Computed values

Formula, Case, Functional, Remark, Number of broken back bonds in the cell
initially bare (100) surface of NbN after N→O exchange of 5.2 per nm², surface unit cell of 0.78 nm², r2SCAN+rVV10, the slab may be too thin, 0
"GaN(0001), with three F for every four top Ga atoms, after adsorbing 1.0 HF per nm²", 1.05 nm² cell, r2SCAN+rVV10, the polar slab has an unscreened field, 0